First-principles data

orthorhombic iron(III) tantalate (F222) by PBEsol (remark: doubtful) → me* 8.15 m_e
hexagonal WC (P-6m2), -3% biaxial strain in the (0001) plane by LDA → average DOS within approximately ±0.2 eV of the Fermi level 0.134 states/eV per atom